{"formula": "AgBeAlTe3", "sg": "Cm, no. 8", "xc": "r2SCAN+rVV10", "magnetization M [Bohr magnetons per atom]": 0.00}
{"formula": "Li3SrAlO4", "sg": "P-1, no. 2", "xc": "r2SCAN+rVV10", "magnetization M [Bohr magnetons per atom]": 0.00}